ScIrCoIn in F-43m, Hf substituting for Sc, 1 in 8 by GGA-PBEsol → lattice constant a 6.281 Å, mean distance from the doped site to its 8 nearest neighbours 2.704 Å, change in volume per atom 0.317 %
Pb7S2Se2Te3(100) surface in P-1, No. 2, 8.9 Å thick film by MACE-MPA-0 (machine-learned potential) → surface energy 0.2 J/m2
Ca2Mg3InZn8 in P-4m2 by PET-MAD-S 1.6 (machine-learned potential) → volume 19 Å³/atom
Ca3Ag2Zn in Cmmm, No. 65 by GGA-PBEsol → lowest optical phonon at the zone centre (negative if imaginary) 36.17 cm⁻¹